At the GGA-PBEsol level, PbSnMgBr6 (P312) (under 4 GPa) shows a change in volume of -9.335 %.
According to GGA-PBEsol, In2Ag3Au (P-6m2) has a volume of 18.5 Å³ per atom.